We ran DFT-LDA on GeGa2Te4 (space group I-4m2) and found that its D(E) averaged from about 0.2 eV below to about 0.2 eV above E$_{F}$ is 0.558 states/eV per atom.